Simulation summary

Compound & Space group & Theory & Elastic constant (C11) [GPa] & Elastic constant (C12) [GPa] & Elastic constant (C13) [GPa] & Elastic constant (C33) [GPa] & Elastic constant (C44) [GPa] & Elastic constant (C14) [GPa] \\
\hline
Mg2Ga2Se4S & P-3m1 & r2SCAN+rVV10 & 103 & 37.7 & 14.6 & 56.7 & 14.3 & 2.3 \\